r2SCAN run on Y4ZnAl12 (Im-3m) finished: imaginary dielectric function ε_2 (interband only) at 0.5 eV = 102, imaginary dielectric function ε_2 (interband only) at 0.75 eV = 43, imaginary dielectric function ε_2 (interband only) at 1 eV = 46, imaginary dielectric function ε_2 (interband only) at 1.25 eV = 35, imaginary dielectric function ε_2 (interband only) at 1.5 eV = 35, imaginary dielectric function ε_2 (interband only) at 2 eV = 36
r2SCAN+rVV10 run on trigonal calcium subnitride (No. 164) finished: imaginary dielectric function ε_2 (interband only) at 3 eV = 6.3, imaginary dielectric function ε_2 (interband only) at 5 eV = 2.5
r2SCAN run on tetragonal Pt5Co (No. 123) finished: imaginary dielectric function ε_2 (interband only) at 0.5 eV = 119, imaginary dielectric function ε_2 (interband only) at 0.75 eV = 76, imaginary dielectric function ε_2 (interband only) at 1 eV = 48, imaginary dielectric function ε_2 (interband only) at 1.25 eV = 39, imaginary dielectric function ε_2 (interband only) at 1.5 eV = 32, imaginary dielectric function ε_2 (interband only) at 2 eV = 24
r2SCAN run on rhombohedral ZnAg2MgY4 (No. 166) finished: imaginary dielectric function ε_2 (interband only) at 0.5 eV = 43, imaginary dielectric function ε_2 (interband only) at 0.75 eV = 29, imaginary dielectric function ε_2 (interband only) at 1 eV = 24, imaginary dielectric function ε_2 (interband only) at 1.25 eV = 16, imaginary dielectric function ε_2 (interband only) at 1.5 eV = 13, imaginary dielectric function ε_2 (interband only) at 2 eV = 12
r2SCAN run on LaPd6Al12 (R-3m) finished: imaginary dielectric function ε_2 (interband only) at 3 eV = 17, imaginary dielectric function ε_2 (interband only) at 5 eV = 6.3
r2SCAN run on monoclinic Ag5AtF4 (No. 12) finished: imaginary dielectric function ε_2 (interband only) at 3 eV = 5.6, imaginary dielectric function ε_2 (interband only) at 5 eV = 4.2
r2SCAN run on Mn2Pd3Pt (Cmmm) finished: imaginary dielectric function ε_2 (interband only) at 3 eV = 15, imaginary dielectric function ε_2 (interband only) at 5 eV = 5.5
r2SCAN run on tetragonal Pt3RhSr2Sb4 (No. 115) finished: imaginary dielectric function ε_2 (interband only) at 3 eV = 7.9, imaginary dielectric function ε_2 (interband only) at 5 eV = 8.1